{"formula": "rhombohedral WB2", "sg": "R-3m", "case": "(10-17) facet, slab: large", "xc": "learned potential, on a structure that it relaxed and DFT didn't", "adsorption energy of H2O by a learned potential, on a structure that it relaxed and DFT didn't [eV]": -0.87, "adsorption energy of NH3 by a learned potential, on a structure that it relaxed and DFT didn't [eV]": -1.52, "adsorption energy of H2O less that of NH3 by a learned potential, on a structure that it relaxed and DFT didn't [eV]": 0.65}
{"formula": "rhombohedral Pt7Ag8Sn", "sg": "R-3m", "case": "(0001) facet, slab: large", "xc": "learned potential, on a structure that it relaxed and DFT didn't", "adsorption energy of H2O by a learned potential, on a structure that it relaxed and DFT didn't [eV]": -0.40, "adsorption energy of NH3 by a learned potential, on a structure that it relaxed and DFT didn't [eV]": -0.78, "adsorption energy of H2O less that of NH3 by a learned potential, on a structure that it relaxed and DFT didn't [eV]": 0.38}